DFT results

Calculations on CaGd4Pd2Zn in #140 with PBE+U yield a formation energy per atom of -0.5 eV/atom.
Calculations on MnTiO3-I with PBEsol+U yield a calculated E_gap of 2.6 eV.
Calculations on TiNiGe in #62 with AM05 yield a calculated E_gap of 0.0 eV.
Calculations on AgCoVF6 in #35 with PBE+U yield an a of 7.127 Å, a lattice parameter b of 7.136 Å and a c of 9.803 Å.